WC run on RuCu₂Al₆ in P3̄m1, Fe-for-Ru substitution, sublattice concentration 1/4 finished: density of states within about 0.4 eV of the Fermi level = 0.426 states/eV per atom, spin polarisation near the Fermi level = -5.54 %, net spin moment of the cell = 0.649 μB, largest spin moment on one atom = 0.550 μB
PBE run on Ga₃In₂Sb₅ in R3m, neutral Sb vacancy defect (site 1 of 5), 30 atoms per supercell finished: density of states within about 0.4 eV of the Fermi level = 0.186 states/eV per atom
PBEsol run on Fe3Ge in Pm-3m, As substituting for Ge, 12.5% As finished: density of states within about 0.4 eV of the Fermi level = 0.886 states/eV per atom, spin polarisation near the Fermi level = -47.34 %, net spin moment of the cell = 50.53 μB, largest spin moment on one atom = 2.162 μB
WC run on HfTiN in Cmmm, neutral antisite Ti on the Hf sublattice, 24 atoms per supercell finished: density of states within about 0.4 eV of the Fermi level = 0.506 states/eV per atom
r2SCAN run on W₃Mo₅ in Pmmm, neutral W vacancy defect (next to 6 Mo and 2 W), 32 atoms per supercell finished: density of states within about 0.4 eV of the Fermi level = 0.546 states/eV per atom
PBEsol run on InTaS₂Se₂ in P2₁/c, As-for-S substitution, with 6.25% arsenic (remark: doubtful: the average over energy may be far from the value at the Fermi level itself, and can even change the other way) finished: density of states within about 0.4 eV of the Fermi level = 0.320 states/eV per atom
LDA run on RuPt in P4/mmm, Pd substituting for Pt, under -1.6% of biaxial strain in the (001) plane, 6.25% Pd finished: density of states within about 0.4 eV of the Fermi level = 1.297 states/eV per atom
PBEsol run on tetragonal zirconium trialuminide, Sn-for-Al substitution (site 1 of 3), sublattice concentration 1/30 finished: density of states within about 0.4 eV of the Fermi level = 0.277 states/eV per atom
PBE run on Si7C4Ge3 in Imm2, N substituting for C (site 1 of 2), 25% N finished: density of states within about 0.4 eV of the Fermi level = 0.215 states/eV per atom
PBEsol run on LaGa₂ in Cmmm, neutral La vacancy defect, (112̄0)-oriented, in-plane biaxial strain of -2.4%, supercell size 24 atoms finished: density of states within about 0.4 eV of the Fermi level = 0.610 states/eV per atom
r2SCAN run on V₂Sn₂S₆TeSe in P3m1 finished: density of states within about 0.4 eV of the Fermi level = 0.341 states/eV per atom, spin polarisation near the Fermi level = 76.46 %, largest spin moment on one atom = 1.372 μB
PBE run on fcc titanium finished: density of states within about 0.4 eV of the Fermi level = 1.698 states/eV per atom
r2SCAN run on WMo2AlN4 in P1, S substituting for N (next to 1 Mo and 2 W), 1 in 12 finished: density of states within about 0.4 eV of the Fermi level = 0.334 states/eV per atom
PBE run on RuWN2 in P3m1, neutral Ru vacancy, 36-atom cell finished: density of states within about 0.4 eV of the Fermi level = 0.553 states/eV per atom
r2SCAN run on Hf₂VN₃ in P3̄m1, Zr-for-Hf substitution (site 1 of 2), with 25% zirconium finished: density of states within about 0.4 eV of the Fermi level = 0.466 states/eV per atom
PBEsol run on Sr2PtAgAs2 in P-6m2, Mg substituting for Ag, 1 in 4 (remark: doubtful) finished: density of states within about 0.4 eV of the Fermi level = 0.268 states/eV per atom
r2SCAN run on ilmenite TiFeO₃ in R3̄ finished: density of states within about 0.4 eV of the Fermi level = 0.249 states/eV per atom, spin polarisation near the Fermi level = -98.80 %, largest spin moment on one atom = 3.713 μB [observed: ordered moment = 4 μB (ilmenite, for Fe)]
r2SCAN run on ScBAs2 in Cm, neutral Sc vacancy (12-fold site), 36-atom cell finished: density of states within about 0.4 eV of the Fermi level = 0.300 states/eV per atom
PBE+D3(BJ) run on SnPt₂Se₆ in C2/m, Br-for-Se substitution (next to 3 Pt), sublattice concentration 1/18 (remark: doubtful) finished: density of states within about 0.4 eV of the Fermi level = 0.188 states/eV per atom
r2SCAN run on TiVCo₂Si₂ in Pmn2₁, neutral antisite Si on the Co sublattice (site 2 of 2), 24 atoms per supercell finished: density of states within about 0.4 eV of the Fermi level = 0.634 states/eV per atom
PBEsol run on Sr₂GaAl₂Ge in Pmm2, neutral Al vacancy defect (next to 2 Ga and 1 Ge), 24 atoms per supercell finished: density of states within about 0.4 eV of the Fermi level = 0.491 states/eV per atom
vdW-DF-cx run on Nb2AlC MAX phase in P63/mmc, neutral Nb vacancy, 32-atom cell finished: density of states within about 0.4 eV of the Fermi level = 0.404 states/eV per atom
r2SCAN run on cubic YSn₃, Hf-for-Y substitution, with 12.5% hafnium finished: density of states within about 0.4 eV of the Fermi level = 0.483 states/eV per atom
PBE run on MnTe2 in Pa-3, Bi substituting for Te, 1 in 16 (remark: not the ground state) finished: density of states within about 0.4 eV of the Fermi level = 0.787 states/eV per atom, spin polarisation near the Fermi level = -32.92 %, net spin moment of the cell = 24.39 μB, largest spin moment on one atom = 3.313 μB
PBEsol run on zirconium ruthenium phosphide in Pnma, O-for-P substitution, with 25% oxygen finished: density of states within about 0.4 eV of the Fermi level = 0.631 states/eV per atom
PBEsol run on Zr₈C₃N₅ in Cmm2, Nb-for-Zr substitution (site 2 of 4), with 12.5% niobium finished: density of states within about 0.4 eV of the Fermi level = 0.281 states/eV per atom
r2SCAN run on Mo₃CrN₄ in P6̄m2 (remark: doubtful) finished: density of states within about 0.4 eV of the Fermi level = 0.529 states/eV per atom
PBEsol run on ScCuSi in P31m, Ta-for-Sc substitution, sublattice concentration 1/9 finished: density of states within about 0.4 eV of the Fermi level = 0.304 states/eV per atom
PBE+D3(BJ) run on PtSTe in P-3m1, Cl substituting for Te, 1 in 8 (remark: doubtful: it relaxed to a cell whose proportions differ from the given one's by over 8%) finished: density of states within about 0.4 eV of the Fermi level = 0.382 states/eV per atom
SCAN run on HfZrAl6 in I4mm, Sc substituting for Hf, 20% Sc finished: density of states within about 0.4 eV of the Fermi level = 0.268 states/eV per atom
PBEsol run on TaNb5N6 in P-6m2 finished: density of states within about 0.4 eV of the Fermi level = 0.144 states/eV per atom
PBE run on Co₃Ge₂S₂ in R3̄m finished: density of states within about 0.4 eV of the Fermi level = 0.553 states/eV per atom, spin polarisation near the Fermi level = 11.04 %, largest spin moment on one atom = 0.188 μB